| compound | symmetry | system | functional | remark | result |
|---|---|---|---|---|---|
| MgZn2O3 | R3, #146 | - | GGA-PBEsol | - | min. optical phonon freq. at Γ (imag. as negative) 104.9 cm^-1; average high-frequency dielectric constant 4.140; direction-averaged n(0) 2.035 |
| W3MoSe4Te3S | Pm | +1.12% shear strain between [100] and [010] | PBE+D3(BJ) | doubtful | CBM effective mass 0.46 m₀ |
| SiSn | R3m, #160 | - | AM05 | - | DOS near E_F (about ±0.2 eV) 0.098 states/eV per atom |
| 2H-SnS2 | - | +2% uniaxial strain along [1-100] | PBEsol+D3 | - | min. optical phonon freq. at Γ (imag. as negative) 202.0 cm^-1 |